Formula, Space group, System, Method, Remark, γ_surf [J/m²], measured
Ag4Sn, "I4/m, tetragonal", "(101) face, 7.1 Å thick film", r2SCAN+D3(BJ)+SOC, doubtful: it includes the strain energy of another functional's geometry, 1.19, -
MgHfCuZn, F-43m, "(110) surface, 9.0 Å film", MACE-MPA-0 (machine-learned potential), -, 1.24, -
BeZnSe2, "Pmc21, orthorhombic", "(010) face, 19.8 Å thick film", MACE-MPA-0 (machine-learned potential), -, 0.34, -
V2MoAu, P4/nmm, "(100) surface, 9.2 Å film", r2SCAN+SOC, doubtful: it includes the strain energy of another functional's geometry, 2.54, -
TiGaAl, I41/amd, "(001) surface, 12.0 Å film", SG4, -, 1.87, -
Rh3Zn2Sb, "P-3m1, trigonal", "(11-20) face, 6.5 Å thick film", r2SCAN meta-GGA, -, 1.33, -
TiV3, "Cmcm, orthorhombic", "(001) face, 4.2 Å thick film", MEAM (force field), -, 2.61, -
hexagonal vanadium diboride, -, "(10-11) face, 3.9 Å thick film", HSE06 hybrid DFT, doubtful: it includes the strain energy of another functional's geometry, 2.63, -
LaY2Ni4Zn2, C2/m, "(010) surface, 6.2 Å film", SevenNet-0 (machine-learned potential), -, 1.06, -
HfV2Ga4, "I4/mmm, tetragonal", "(101) face, 16.0 Å thick film", r2SCAN meta-GGA, -, 1.61, -
Zr3Ir2NiZnAl2, Amm2, "(010) surface, 12.2 Å film", r2SCAN meta-GGA, -, 2.30, -
BaAgSb, I41md, "(100) surface, 9.4 Å film", PET-MAD-S 1.6 (machine-learned potential), -, 0.80, -
K2PdS2, "Immm, orthorhombic", "(100) face, 9.0 Å thick film", DFT (PBEsol), -, 0.91, -
CaCu2Al2, P4/nmm, "(100) surface, 8.3 Å film", r2SCAN meta-GGA, -, 1.15, -
Be2HgZnSe4, "Cm, monoclinic", "(010) face, 5.8 Å thick film", CHGNet 0.3.0 (machine-learned potential), -, 0.20, -
NiAgZn4, "C2/m, monoclinic", "(100) face, 12.9 Å thick film", DFT (PBEsol), -, 1.05, -
ScZrAl, I4mm, "(110) surface, 11.1 Å film", r2SCAN meta-GGA, -, 1.56, -
MoRu2, "P63/mmc, hexagonal", "(0001) face, 19.6 Å thick film", DFT-LDA, -, 2.58, -
Sr2Pd2Ga, "Fdd2, orthorhombic", "(100) face, 5.1 Å thick film", DFT (PBEsol), -, 0.93, -
Ag2PO4, "Fddd, orthorhombic", "(001) face, 5.9 Å thick film", HSE06 hybrid DFT, doubtful: it includes the strain energy of another functional's geometry, 0.58, -
VWGeSi3, "P4mm, tetragonal", "(110) face, 9.0 Å thick film", DFT-LDA, doubtful: it includes the strain energy of another functional's geometry, 2.40, -
BaAu2SnS4, "I222, orthorhombic", "(010) face, 3.8 Å thick film", SevenNet-l3i5 (machine-learned potential), -, 0.10, -
LiTbSe2, "R-3m, rhombohedral", "(11-20) face, 4.0 Å thick film", SevenNet-0 (machine-learned potential), -, 0.59, -
RuRhZnSn, "F-43m, cubic", "(110) face, 4.4 Å thick film", PET-OMAD-S (machine-learned potential), -, 1.65, -
Cr3Si4, "I4/mmm, tetragonal", "(110) face, 8.5 Å thick film", r2SCAN meta-GGA, -, 1.92, -
TiTaW, "P3m1, trigonal", "(11-20) face, 11.3 Å thick film", r2SCAN+D3(BJ), -, 3.08, -
Pd2Se3, "R-3c, rhombohedral", "(0001) face, 5.5 Å thick film", r2SCAN meta-GGA, -, 0.58, -
Ni2ZrGe2, "I4/mmm, tetragonal", "(100) face, 7.6 Å thick film", PET-OMat-S (machine-learned potential), -, 1.69, -
VSnO4, "I41md, tetragonal", "(100) face, 9.8 Å thick film", r2SCAN meta-GGA, -, 0.74, -
Au4Cu4Ge, I4/mmm, "(001) surface, 5.7 Å film", PET-MAD-S 1.6 (machine-learned potential), -, 1.12, -
alpha-titanium, -, "(10-11) face, 6.6 Å thick film", SevenNet-l3i5 (machine-learned potential), -, 1.19, Ti (P63/mmc): mean surface energy 1.7 J/m²
CaAg4ZnGa2, "R-3m, rhombohedral", "(10-10) face, 5.1 Å thick film", DFT (PBEsol), -, 0.75, -